Computed values

Within DFT (r2SCAN), orthorhombic ZnSr₂PSb (Cmc2₁) (at 4 GPa) is found to have a median energy of the optical transitions of 3.459 eV.
akimotoite (MgSiO3) (R-3) (+1.5% biaxial strain in the (11-20) plane) was studied in DFT (r2SCAN), where its median energy of the optical transitions equals 14.08 eV, its energy relative to the unstrained cell equals 4.856 meV/atom and its mean in-plane stress, positive in tension equals 6.204 GPa.
trigonal Cd₃MgSeTe₃ (P3m1) (-1.2% equibiaxial strain in (0001)) was studied in DFT (PBEsol), where its median energy of the optical transitions equals 4.298 eV, its energy relative to the unstrained cell equals 2.279 meV/atom and its mean in-plane stress, positive in tension equals -0.862 GPa.
tetragonal InCuCa₂O₃S (P4/nmm) (with the lattice vectors of Sr₂CuInO₃S) was studied in DFT (r2SCAN), where its median energy of the optical transitions equals 6.185 eV.
Within DFT (r2SCAN), tetragonal GaAlIr₂Fe₂Hf₂ (P4̄m2) is found to have a median energy of the optical transitions of 2.030 eV.
Within DFT (LDA), trigonal SnScIO₆ (P312) is found to have a median energy of the optical transitions of 5.270 eV.
Li2AgAsSeS3 (Cm) was studied in DFT (PBEsol), where its median energy of the optical transitions equals 4.409 eV.
Within DFT (PBEsol), monoclinic Cu₂B₂S₃Se (Pc) (uniaxially strained by +1.5% along [100]) is found to have a median energy of the optical transitions of 4.924 eV, an energy relative to the unstrained cell of 1.619 meV/atom and a uniaxial stress, positive in tension of 2.500 GPa.
tetragonal ZnCdTe₂ (P4̄m2) (uniaxially strained by +2% along [110]) was studied in HSE06+BSE, where its median energy of the optical transitions equals 3.952 eV.
zinc gallate spinel was studied in DFT (r2SCAN), where its median energy of the optical transitions equals 10.53 eV.
Within DFT (r2SCAN), rhombohedral Lu₄Si₃GeO₁₄ (R3̄m) (remark: doubtful: two programs disagree under PBEsol) is found to have a median energy of the optical transitions of 11.31 eV.
YScO3 (Pnma) (+1% uniaxial strain along [100]) was studied in DFT (r2SCAN), where its median energy of the optical transitions equals 8.829 eV, its energy relative to the unstrained cell equals 0.959 meV/atom and its uniaxial stress, positive in tension equals 2.655 GPa.
orthorhombic nitrogen (C222₁) (at 0.5 GPa) was studied in MS1, where its median energy of the optical transitions equals 12.35 eV.
Within DFT (r2SCAN), tetragonal PbCdSeTe (P4/nmm) (at 3 GPa) is found to have a median energy of the optical transitions of 2.586 eV.
monoclinic Ba₂GeS₃ (C2/c) was studied in rSCAN, where its median energy of the optical transitions equals 4.899 eV.
triclinic tungsten thiotetrabromide (P1̄) was studied in r²SCAN+D3(BJ), where its median energy of the optical transitions equals 4.006 eV.
trigonal Sr₂SH₂ (P3̄m1) was studied in HSE06+BSE, where its median energy of the optical transitions equals 5.716 eV.
Within rSCAN, KNbO3 (Pm-3m) (+2% uniaxial strain along [001]) is found to have a median energy of the optical transitions of 5.456 eV.
4H-tin(IV) sulfide was studied in DFT (LDA), where its median energy of the optical transitions equals 4.828 eV.
Within DFT (PBEsol), rhombohedral Zn₃Hg₃CdS₇ (R3m) is found to have a median energy of the optical transitions of 4.506 eV.
HgN4H8Cl2 (C2/m) (on the lattice of ZnN4H8Cl2) was studied in DFT (PBEsol), where its median energy of the optical transitions equals 9.068 eV.
tetragonal Al₅P₂As₃ (I4̄m2) (at 4 GPa) was studied in HLE17, where its median energy of the optical transitions equals 5.475 eV.
cubic cesium hexafluoroscandate (Fm3̄m) was studied in MVS, where its median energy of the optical transitions equals 14.47 eV.
orthorhombic Bi₂SeO₆ (Cmce) was studied in DFT (r2SCAN), where its median energy of the optical transitions equals 6.586 eV.
trigonal NiKO₆I (P312) was studied in SCAN, where its median energy of the optical transitions equals 4.524 eV.
Rb4Te3Se (Pm) was studied in Hartree-Fock, where its median energy of the optical transitions equals 12.01 eV.
HfOI2 (R3m) (at 1 GPa) was studied in rev-vdW-DF2, where its median energy of the optical transitions equals 4.526 eV.
triclinic CdZnGe₂P₃As (P1) was studied in DFT (r2SCAN), where its median energy of the optical transitions equals 4.021 eV.
rhombohedral lead titanium oxide (R3̄c) was studied in optB88-vdW, where its median energy of the optical transitions equals 4.950 eV.
Within HSE06+BSE, rhombohedral Ti₂BiKO₆ (R3) is found to have a median energy of the optical transitions of 6.385 eV.
monoclinic InScC₃N₆ (Cm) (with the lattice vectors of YScC₃N₆) was studied in DFT (PBEsol), where its median energy of the optical transitions equals 5.500 eV.
Within LAK, orthorhombic xenon (Fmmm) is found to have a median energy of the optical transitions of 10.60 eV.